Computed values

compound, space group, case, theory, remark, surface energy [J m-2]
marcasite iron ditelluride, -, "(1 1 0) face, 11.9-Å-thick slab", DFT (PBEsol), doubtful, 1.10
orthorhombic CaZrSi2, No. 38, "(0 1 0) face, 10.2-Å-thick slab", DFT (r2SCAN), doubtful: it includes the strain energy of another functional's geometry, 1.61
rutile germanium(IV) oxide, -, "(1 1 0) face, 9.4-Å-thick slab", PET-OMat-S (machine-learned potential), -, 0.90
MgGeN2, P3m1, "(11-20) surface, 4.8 Å film", RPBE, doubtful: it includes the strain energy of another functional's geometry, 1.14